First-principles data

perovskite SrZrO₃ with 1 Al substituting for Zr and 1 H interstitial per 8 formula units, lowest arrangement found, stress-free, space group P1, pseudocubic axes a ≤ b ≤ c, single domain at 0 K and fixed strain | DFT-LDA (remark: not checked against measurements; the cell is polar, so this may be a frozen ferroelectric's response) | secant permittivity along c between ±1 MV/cm 39.8 | induced dipole moment per unit volume at 1 MV/cm along +c or −c, whichever is dielectrically stiffer 3.43 μC cm⁻² | dielectric energy density at 1 MV/cm along the stiffer of the ±c directions 1.70 J/cm³ | induced polarization P_ind at E = 1 MV/cm (along c, softer polarity) 3.44 μC cm⁻² | energy storage density at 1 MV/cm in the softer direction along the c axis 1.70 J/cm³